Within r2SCAN, AlTi2V (Fm-3m) (no spin) is found to have a mass density of 4.62 g cm⁻³, a crystal binding energy relative to isolated atoms of 4.58 eV/atom and a density of states at the Fermi level of 1.545 per eV per atom.
Within r2SCAN, C2Cr3 (Cmcm) is found to have an E_form of 0.0 eV/atom. Experiment gives C2Cr3 (Pnma) a formation enthalpy of -21.008 kcal/mol (298 K).